First-principles data

[r2SCAN meta-GGA] As dangling bond (backed by three Ga) with added H near the interface of HfO2 on GaAs(110), interface 1 (upper (110) face of GaAs under HfO2), 0.9 Å into GaAs (remark: one site in one model; a lower structure may be missing; not checked against measurements): binding energy (positive if bound) relative to interstitial H 6.4 Å into the GaAs (Fermi level at the VBM of GaAs) = 0.91 eV, binding energy (positive if bound) relative to interstitial H 6.4 Å into the GaAs (Fermi level at mid-gap of GaAs) = 0.91 eV, binding energy (positive if bound) relative to interstitial H 6.4 Å into the GaAs (Fermi level at the CBM of GaAs) = 0.28 eV